DFT results

| Compound | Symmetry | Case | Functional | Remark | Result |
|---|---|---|---|---|---|
| AlN | - | defect pair of an Al vacancy and a Ge substitutional on Al, charge -1, spin 1/2, about Cs symmetry, nucleus: N with 4 Al at 1.88 to 1.93 Å, 2.86 Å from the atom with the most spin, mean of 2 alike | HSE06 hybrid DFT | - | isotropic ¹⁴N hyperfine coupling a 4.28 MHz; axial ¹⁴N hyperfine coupling b (A∥ = a + 2b) 2.14 MHz; quadrupole coupling eQVzz/h of ¹⁴N 0.13 MHz; field-gradient asymmetry η 0.74; net spin on the atom (in its Voronoi cell) 0.036 electrons; net s spin on the atom (in its PAW sphere) 0.002 electrons |
| wurtzite GaN | P63mc | Pd on Ga's site, charge -1, spin 1, about Cs symmetry, nucleus: N with 3 Ga at 1.91 Å and 1 Pd at 2.14 Å, 2.14 Å from the atom with the most spin | r2SCAN on HSE06 geometries | in a test radical the isotropic part was over 25% off the all-electron value | isotropic ¹⁴N hyperfine coupling a 19.6 MHz; axial ¹⁴N hyperfine coupling b (A∥ = a + 2b) 5.08 MHz |
| β-Si3N4 | P63/m | Al on Si's site next to Hf on Si's site, charge 0, spin 1/2, about Cs symmetry, nucleus: N with 3 Si at 1.75 to 1.77 Å, 2.83 Å from the atom with the most spin, mean of 2 alike | DD-PBE0 on HSE06 geometries | - | isotropic ¹⁴N hyperfine coupling a 7.99 MHz; axial ¹⁴N hyperfine coupling b (A∥ = a + 2b) 5.80 MHz; quadrupole coupling eQVzz/h of ¹⁴N -1.22 MHz; net spin on the atom (in its Voronoi cell) 0.102 electrons |
| 4H-SiC | P6_3mc | defect pair of a N substitutional on C and a Mg substitutional on Si, 4H polytype, charge +1, spin 1, on the hexagonal site of C and the quasi-cubic site of Si, about Cs symmetry, nucleus: N with 3 Si at 1.83 Å and 1 Mg at 2.04 Å, part of the defect, 3.48 Å from the atom with the most spin | DD-PBE0 on HSE06 geometries | - | isotropic ¹⁴N hyperfine coupling a -0.36 MHz; axial ¹⁴N hyperfine coupling b (A∥ = a + 2b) -0.14 MHz; quadrupole coupling eQVzz/h of ¹⁴N -2.19 MHz; net spin on the atom (in its Voronoi cell) 0.006 electrons |
| h-BN | - | defect pair of a B vacancy and a C substitutional on B, at the measured lattice, charge 0, spin 1, about Cs symmetry, nucleus: N with 2 B at 1.40 Å, with the most spin | r2SCAN on HSE06 geometries | not fully relaxed; in a test radical the isotropic part was over 25% off the all-electron value | isotropic ¹⁴N hyperfine coupling a 53.2 MHz; axial ¹⁴N hyperfine coupling b (A∥ = a + 2b) 19.5 MHz |
| monoclinic HfO2 | P2_1/c | defect pair of a N substitutional on O and a Ca substitutional on Hf, charge 0, spin 1/2, on the O site with 3 Hf at a mean 2.08 Å, about C1 symmetry, nucleus: N with 1 O at 1.37 Å, 2 Hf at 2.28 to 2.40 Å and 1 Ca at 2.43 Å, part of the defect and with the most spin | DD-PBE0 on HSE06 geometries | - | isotropic ¹⁴N hyperfine coupling a 26.2 MHz; axial ¹⁴N hyperfine coupling b (A∥ = a + 2b) 36.5 MHz; quadrupole coupling eQVzz/h of ¹⁴N -6.53 MHz; net spin on the atom (in its Voronoi cell) 0.711 electrons |
| hafnon (HfSiO4) | - | defect pair of a N substitutional on O and a F substitutional on O, charge -1, spin 1/2, about Cs symmetry, nucleus: N with 1 Si at 1.63 Å and 2 Hf at 2.06 to 2.08 Å, part of the defect, 1.63 Å from the atom with the most spin | PBEsol on HSE06 geometries | this charge is never the stable one | isotropic ¹⁴N hyperfine coupling a 19.4 MHz; axial ¹⁴N hyperfine coupling b (A∥ = a + 2b) 3.67 MHz; quadrupole coupling eQVzz/h of ¹⁴N 0.47 MHz; net spin on the atom (in its Voronoi cell) 0.067 electrons |
| ZnO | - | defect pair of a Na substitutional on Zn and a N substitutional on O, charge +2, spin 1, about C1 symmetry, nucleus: N with 1 O at 1.25 Å, 2 Zn at 2.08 to 2.10 Å and 1 Na at 2.77 Å, part of the defect and with the most spin | r2SCAN on HSE06 geometries | in a test radical the isotropic part was over 25% off the all-electron value | isotropic ¹⁴N hyperfine coupling a 35.8 MHz; axial ¹⁴N hyperfine coupling b (A∥ = a + 2b) -16.5 MHz |
| bixbyite In2O3 | Ia-3 | defect pair of a N substitutional on O and an Al substitutional on In, charge 0, spin 1/2, on the In site with 6 O at a mean 2.18 Å, about C1 symmetry, nucleus: N with 1 Al at 2.01 Å and 3 In at 2.16 to 2.47 Å, part of the defect and with the most spin | PBEsol on HSE06 geometries | - | isotropic ¹⁴N hyperfine coupling a 19.1 MHz; axial ¹⁴N hyperfine coupling b (A∥ = a + 2b) 31.5 MHz; quadrupole coupling eQVzz/h of ¹⁴N 4.75 MHz; net spin on the atom (in its Voronoi cell) 0.725 electrons |
| C | Fd-3m | N on C's site next to Si on C's site, charge 0, spin 1/2, about Cs symmetry, nucleus: N with 2 C at 1.44 Å and 1 Si at 1.65 Å, part of the defect, 2.04 Å from the atom with the most spin | r2SCAN on HSE06 geometries | in a test radical the isotropic part was over 25% off the all-electron value | isotropic ¹⁴N hyperfine coupling a 91.5 MHz; axial ¹⁴N hyperfine coupling b (A∥ = a + 2b) 9.87 MHz |
| beta-Ga2O3 | - | defect pair of a S substitutional on O and a N substitutional on O, charge 0, spin 1/2, on the O site with 3 Ga at a mean 1.91 Å and the O site with 3 Ga at a mean 1.87 Å, about C1 symmetry, nucleus: N with 3 Ga at 1.86 to 1.94 Å, part of the defect and with the most spin | DD-PBE0 on HSE06 geometries | this charge is never the stable one | isotropic ¹⁴N hyperfine coupling a 33.7 MHz; axial ¹⁴N hyperfine coupling b (A∥ = a + 2b) 41.0 MHz; quadrupole coupling eQVzz/h of ¹⁴N 4.18 MHz; net spin on the atom (in its Voronoi cell) 0.874 electrons |
| Si2N2O | Cmc21 | Mn on Si's site, charge +1, spin 1, about C1 symmetry, nucleus: N with 1 Mn at 1.76 Å and 2 Si at 1.76 Å, 1.76 Å from the atom with the most spin, the lower in isotropic coupling's size of 2 such | DD-PBE0 on HSE06 geometries | - | isotropic ¹⁴N hyperfine coupling a -4.38 MHz; axial ¹⁴N hyperfine coupling b (A∥ = a + 2b) -2.62 MHz; net spin on the atom (in its Voronoi cell) 0.006 electrons |
| α-quartz GeO2 | - | defect pair of an Y substitutional on Ge and a N substitutional on O, charge +1, spin 1/2, about C1 symmetry, nucleus: N with 1 O at 1.33 Å, 1 Ge at 1.89 Å and 1 Y at 2.37 Å, part of the defect and with the most spin | PBEsol on HSE06 geometries | a lower, rearranged state exists | isotropic ¹⁴N hyperfine coupling a 15.8 MHz; axial ¹⁴N hyperfine coupling b (A∥ = a + 2b) 32.0 MHz; net spin on the atom (in its Voronoi cell) 0.632 electrons |
| alpha-Al2O3 | R-3c | defect pair of a N substitutional on O and a F substitutional on O, charge +1, spin 1/2, about C1 symmetry, nucleus: N with 4 Al at 1.88 to 2.10 Å, part of the defect and with the most spin | r2SCAN on HSE06 geometries | in a test radical the isotropic part was over 25% off the all-electron value | isotropic ¹⁴N hyperfine coupling a 44.4 MHz; axial ¹⁴N hyperfine coupling b (A∥ = a + 2b) 38.3 MHz |